## SbN9 [R-3], at 2 GPa
HSE06+D3(BJ) results
min. optical phonon freq. at Γ (imag. as negative): 76.71 cm-1

## double perovskite NaLa2TaO6, +2% strain applied along the [100] axis
r²SCAN+SOC results
calculated bandgap energy: 4.51 eV

## PbAs2Te4 [No. 166]
r²SCAN+rVV10 results
directionally averaged hole effective mass (harmonic mean): 0.193 m₀

## MgCdAl4O8 [No. 216]
DD-PBE0 results
calculated bandgap energy: 6.79 eV

## ScAuIn [No. 216]
PBEsol results
volume: 22.4 Å^3/atom

## TiGeO4 [Cmmm]
HSE06 results
calculated minimum direct energy gap: 2.873 eV

## BiGaO3 [Cm], at 12 GPa
PBEsol results
volume: 11.6 Å^3/atom

## ZrTiZn [P4/nmm]
r²SCAN results
D(E) averaged from about 0.2 eV below to about 0.2 eV above EF: 1.024 states/eV per atom
orientationally averaged unscreened plasma frequency: 3.699 eV
intraband plasma energy for polarisation parallel to the basal plane: 4.119 eV
Drude plasma frequency for light polarized along c: 2.667 eV
orientationally averaged ρλ figure of merit: 11.33 10⁻¹⁶ Ω m²
bulk resistivity × MFP, basal plane: 9.212 10⁻¹⁶ Ω m²

## GaZrCN [No. 160]
LDA results
remark: doubtful
CBM effective mass: 0.73 m₀

## CdBeZn2S4 [P3m1]
HSE06 results
ΔHf: -0.90 eV/atom

## Al3BP4 [No. 186]
SCAN results
remark: doubtful: it includes the strain energy of another functional's geometry
formation energy referenced to the P63mc phases of BP and AlP: 140.3 meV/atom

## Rb4SeTe [No. 166], -1.2% (11-20) biaxial strain
r²SCAN results
volume: 47.1 Å^3/atom

## InYAl [No. 194]
PBEsol results
D(E) averaged from about 0.2 eV below to about 0.2 eV above EF: 0.420 states/eV per atom

## Cs2Pd2PtSe4 [Fmmm], -1.5% biaxial strain in the (010) plane
r²SCAN results
lattice parameter a: 6.422 Å
lattice parameter b: 11.50 Å
unit-cell parameter c: 14.19 Å
D_calc: 6.274 g cm⁻³
mean nearest-neighbour distance: 2.759 Å
distance from cesium to the closest atom in its first coordination shell: 3.761 Å

## ScInAl2N4 [No. 12]
TPSS results
calculated minimum direct energy gap: 2.147 eV

## NbVTa2 [No. 225]
PBEsol results
incompressibility: 197 GPa

## MoSiGe [No. 153], 9 GPa
PBEsol results
min. optical phonon freq. at Γ (imag. as negative): 155.0 cm-1

## B4AlSb3As2 [No. 44], +0.75% strain applied along the [001] axis
PET-MAD-S 1.6 (machine-learned potential) results
volume: 18.1 Å^3/atom

## HfNb2O7 [No. 205], constrained to the HfV2O7 lattice
PBEsol results
remark: without LO-TO splitting
highest phonon wavenumber at q = 0 (without LO–TO splitting): 1002 cm-1

## Sc2NbVSi2 [No. 115]
optB88-vdW results
D(E) averaged from about 0.4 eV below to about 0.4 eV above EF: 0.818 states/eV per atom
spin polarization P close to the Fermi level: 1.08 %

## Cu2TlAlSe4 [No. 121]
PET-OMat-S (machine-learned potential) results
volume: 24.3 Å^3/atom

## TiWGeSi3 [No. 99]
PET-OMAD-S (machine-learned potential) results
ΔHf: -0.39 eV/atom

## Mn2CoAl [No. 216], -1% strain applied along the [001] axis
MACE-MPA-0 (machine-learned potential) results
ΔE vs. the undeformed cell: 0.420 meV/atom
longitudinal stress in uniaxial tension (+) or compression (−): -1.174 GPa

## zinc telluride, +2.4% strain applied along the [001] axis
r²SCAN results
ΔE vs. the undeformed cell: 2.286 meV/atom
longitudinal stress in uniaxial tension (+) or compression (−): 1.129 GPa